1. Sc6Rh2Zn (Immm): DFT-r2SCAN shortest Sc–Rh distance 2.54 Å, shortest Sc–Zn distance 2.88 Å
2. orthorhombic GaSr (No. 63): DFT-r2SCAN shortest Ga–Ga bond length 2.56 Å, shortest Sr–Ga distance 3.34 Å
3. monoclinic CeN₆Np₂Sr₃ (No. 12): DFT-r2SCAN shortest Np–N distance 2.39 Å, shortest Ce–N distance 2.44 Å, shortest Sr–N distance 2.71 Å
4. monoclinic KS₃TcTi (No. 11): DFT-r2SCAN shortest Tc–S distance 2.31 Å, shortest Ti–S distance 2.45 Å, shortest K–S distance 3.10 Å
5. monoclinic GeKS₃V (No. 11): DFT-r2SCAN shortest Ge–S distance 2.29 Å, shortest V–S distance 2.32 Å, shortest K–S distance 3.15 Å
6. tetragonal Au₄Ca₂Ga₃Zn (No. 115): DFT-r2SCAN shortest Au–Ga distance 2.50 Å, shortest Au–Zn distance 2.61 Å, shortest Ca–Au distance 3.31 Å
7. monoclinic La₂Pt₆Si (No. 12): DFT-r2SCAN shortest Pt–Si distance 2.44 Å, shortest La–Pt distance 2.97 Å
8. triclinic At₄La (No. 2): r²SCAN+rVV10 shortest At–At bond length 3.05 Å, shortest La–At distance 3.23 Å
9. orthorhombic In₂MnPd₅ (No. 69): DFT-r2SCAN shortest Pd–In distance 2.76 Å, shortest Mn–Pd distance 2.78 Å, shortest Pd–Pd bond length 2.78 Å
10. monoclinic CaCl₆Mn₂ (No. 12): r²SCAN+U+rVV10 shortest Mn–Cl distance 2.53 Å, shortest Ca–Cl distance 2.69 Å
11. Fr2AgInI6 (Fm-3m): r²SCAN+rVV10 shortest In–I distance 2.93 Å, shortest Ag–I distance 2.98 Å, shortest Fr–I distance 4.18 Å
12. triclinic Na₄Ni₅O₁₀ (No. 2): r²SCAN+U shortest Ni–O distance 1.87 Å, shortest Na–O distance 2.28 Å